DFT results

When FeSi-type PdAl is calculated with HSE06 hybrid DFT, the average volume per atom is 14.4 Å³ per atom.
When MnCoGa (space group I4mm) is calculated with PET-OMat-S (machine-learned potential), the bulk elastic modulus is 132 GPa.
We ran HSE06 hybrid DFT on Cu2Si (space group R-3m) and found that its heat of formation is 0.05 eV per atom.
We ran DFT (PBEsol) on Rb2AuH (space group R-3m) and found that its calculated minimum direct band gap is 2.009 eV.